Compound & Symmetry & Method & Formation energy from the elements [eV atom⁻¹] \\
\hline
cubic Ti$_{5}$Rh$_{3}$ & No. 229 & r2SCAN & -0.64 \\